crystal & symmetry & system & theory & EA [eV] & measured \\
\hline
Nb₂O₅ (niobium oxide) & Pmmn, orthorhombic & (010) face, film thickness 6.4 Å & DFT (PBEsol) & 4.02 & Nb2O5 (phase not stated): electron affinity = 4.33 eV \\
(110) chalcopyrite MgSiAs₂ surface & - & film thickness 10.5 Å & DFT-LDA & 4.48 & - \\